First-principles data

Task: estimate the PET-OMat-S (machine-learned potential) result for ZrRe2Pd9 (P4/mmm).
Answer: enthalpy of formation -0.07 eV atom⁻¹

Q: What does revTPSS give for MgPtGa (P-6m2) (remark: doubtful: the cell isn't fully relaxed)?
A: The enthalpy of formation is -0.63 eV atom⁻¹.